{"formula": "near-interface H interstitial in the m-HfO2(001)/a-SiO2 stack", "case": "6.3 Å into the amorphous SiO2 from interface 1, bonded to 1 O at charge +1, bonded to 1 Si at charge -1", "xc": "HSE06", "remark": "one site in one model; its depth differs with its charge; this method missed its lab check", "defect level (+1/-1) measured from the valence band edge of monoclinic HfO2 [eV]": 3.94, "(+1/-1) charge transition level below the CBM of monoclinic HfO2 [eV]": 1.74, "+1/-1 CTL referenced to the VBM of amorphous SiO2 [eV]": 4.49, "separation between the amorphous SiO2 conduction-band edge and the +1/-1 trap level, E_C − E_t [eV]": 2.98}